Calculated properties

GGA-PBE run on GaAlInP2As [Cm, monoclinic] (remark: doubtful: it includes the strain energy of another functional's geometry) finished: formation energy = -0.4 eV atom⁻¹
GGA-PBE run on ordered In0.5Al0.5N [P3m1, trigonal] finished: a-axis lattice constant = 3.336 Å, lattice constant c = 5.500 Å, crystal density = 5.318 g/cm³, average distance from each atom to its closest neighbor = 1.967 Å, separation of the closest pair of atoms = 1.875 Å
r²SCAN run on SnPbSi4Ge6 [Pm, monoclinic] finished: mean interatomic distance between tin and its 4 nearest neighbouring atoms = 2.612 Å, mean interatomic distance between lead and its 4 nearest neighbouring atoms = 2.661 Å
GGA-PBE run on vanadium disilicide (VSi2), slab cut parallel to the (0001) plane, roughly 8 angstroms thick (remark: doubtful) finished: D(E) averaged from about 0.2 eV below to about 0.2 eV above E_F = 0.998 states/eV per atom